PBEsol ΔSCF on r²SCAN+rVV10 geometries predicts that a surface Si atom (bonded to 3 N, and to C of the adsorbate; 0.2 Å below the adsorbate-free surface's top heavy atom) beside reacted SiMe3(NHSiMe3) (split into C5H16NSi2 (on N and Si) and CH3 (on Si)) on bare β-Si3N4(0001) (coverage 0.67 per nm²) (remark: its lab check passed, but had no case like this; the surface is metastable, as it has a lower form; other products may be lower) has a core-level Si 2p3/2 binding energy (from the vacuum level of the adsorbate-free surface, calibrated to one measured line) of 106.91 eV and a core-level Si 2p3/2 binding-energy shift (relative to the substrate's own line) of 0.18 eV.